SrNi2Al9 (P6/mmm) / PET-OMat-S (machine-learned potential) / atomic volume 18 Å³/atom
CsAuBr2 (C2/m) / optB88-vdW / atomic volume 56 Å³/atom
CoCrO3 (R-3) / MACE-MPA-0 (machine-learned potential) / atomic volume 10 Å³/atom
CsRbCaBrI3 (Imm2) / MACE-MPA-0 (machine-learned potential) / atomic volume 48 Å³/atom